First-principles data

Experiment gives VBr3 (R-3) a density of 4.41 g/cm³ (X-ray density). With r²SCAN+U+rVV10, we obtain for VBr₃ (space group C2/c) a ΔE_hull of 30 meV/atom and a density of 4.27 g/cm3.